| Crystal | Space group | Functional | Result |
|---|---|---|---|
| YIrBN | P4/nmm | r²SCAN | average Y Bader charge 1.98 e; average Ir Bader charge -0.74 e; average B Bader charge 0.86 e; average N Bader charge -2.09 e |
| BiPd6O8 | Fm-3m, cubic | r²SCAN | interband part of Im ε(ω) at a photon energy of 0.5 eV 0.12; interband part of Im ε(ω) at a photon energy of 0.75 eV 0.10; interband part of Im ε(ω) at a photon energy of 1 eV 0.20; interband part of Im ε(ω) at a photon energy of 1.25 eV 1.7; interband part of Im ε(ω) at a photon energy of 1.5 eV 7.7; interband part of Im ε(ω) at a photon energy of 2 eV 7.1 |
| Y2Ag2In3 | C2/m, monoclinic | r²SCAN | 400–700 nm absorption cross section per volume of a sphere in water in the small-particle limit 18 μm²/μm³; 700–1350 nm absorption cross section per volume of a sphere in water in the small-particle limit 5.2 μm²/μm³ |
| Ca3Y3Ni4 | Amm2, orthorhombic | r²SCAN | bandwidth of hyperbolic dispersion 0.00 eV; average imaginary part of the interband relative permittivity (800–2500 nm) 39 |
| Sr2NAt | R-3m, rhombohedral | r²SCAN+rVV10 | E_hull 0.0 meV per atom; ρ 5.99 g/cm3; formation energy per atom including spin-orbit coupling -1.159 eV per atom |
| Mn2Pd3Pt2 | C2/m, monoclinic | r²SCAN | computed energy band gap 0.0 eV |
| Pb2(OH)2BrCl | Cm, monoclinic | r²SCAN | first-neighbor distance r(O–H) 0.97 Å; first-neighbor distance r(Pb–O) 2.38 Å; first-neighbor distance r(H–Cl) 2.74 Å; first-neighbor distance r(H–Br) 2.78 Å |
| CsRbGeBr4 | I4mm, tetragonal | r²SCAN+rVV10 | average Cs Bader charge 0.85 e; average Rb Bader charge 0.87 e; average Ge Bader charge 0.99 e; average Br Bader charge -0.68 e |
| CaMgCu | Cmcm | r²SCAN | first-neighbor distance r(Mg–Cu) 2.75 Å; first-neighbor distance r(Ca–Cu) 3.06 Å |
| RbMnRu2O8 | P-1, triclinic | r²SCAN | Bader volume averaged over Rb sites 25.9 Å³; Bader volume averaged over Mn sites 7.5 Å³; Bader volume averaged over Ru sites 12.8 Å³; Bader volume averaged over O sites 15.8 Å³ |
| C10H8Br4CdN2 | P2_1/c, monoclinic | r²SCAN+rVV10 | hole effective mass along the a axis 0.45 m_e |
| Ba5In5Si | P-6m2, hexagonal | r²SCAN | nearest-neighbour In–In distance 2.97 Å; first-neighbor distance r(Ba–In) 3.44 Å; first-neighbor distance r(Ba–Si) 3.60 Å |
| BaPdGa3 | I4mm, tetragonal | r²SCAN | ρλ along the worst axis 21.6 ×10⁻¹⁶ Ω m² |
| K2BaUF8 | I-4m2, tetragonal | r²SCAN+U | saturation magnetization 0.11 T |
| Rb2LiPuF6 | Fm-3m, cubic | r²SCAN | ΔHf -3.4 eV per atom |
| (C10H6)(C8H4N2) | P-1, triclinic | r²SCAN+rVV10 | E(VB) − E(VB−1) 0.56 eV |
| Na5CrCl8 | Cmmm | r²SCAN+U+rVV10 | E_hull 12 meV per atom; ρ 2.26 g/cm3 |
| LiPt2 | Fd-3m, cubic | r²SCAN | optical reflectivity R at 450 nm 66 %; optical reflectivity R at 550 nm 76 %; optical reflectivity R at 633 nm 74 %; optical reflectivity R at 650 nm 74 % |
| CaNiRu | Imma, orthorhombic | r²SCAN | magnitude of the Ni quadrupole coupling constant 16.6 MHz; highest nuclear quadrupole resonance frequency of nickel 8.95 MHz; ruthenium electric field gradient (Vzz) 10.6 ×10²¹ V/m²; EFG asymmetry (Ru) 0.16; magnitude of the Ru quadrupole coupling constant 117 MHz; highest nuclear quadrupole resonance frequency of ruthenium 35.0 MHz |
| V4C3As | P6_3/mmc, hexagonal | r²SCAN | C11 457 GPa; C12 151 GPa; C13 166 GPa; C33 433 GPa; C44 187 GPa |
| La6NiGe2 | P-62m, hexagonal | r²SCAN | C11 79.4 GPa; C12 40.4 GPa; C13 36.5 GPa; C33 82.2 GPa; C44 29.1 GPa |
| BaScPt2Ga2 | P-3m1 | r²SCAN | DOS(EF) (with SOC) 0.47 per eV per atom |
| La8PtSe4S3 | R-3m | r²SCAN+rVV10 | reflection dip wavelength λ_dip 500 nm; R_min at the reflectivity dip 15 % |
| Mg2Sn3 | Imma | r²SCAN | partial DOS of Sn 5s states at EF per eV and Sn atom 0.081; partial DOS of Sn 5p states at EF per eV and Sn atom 0.45 |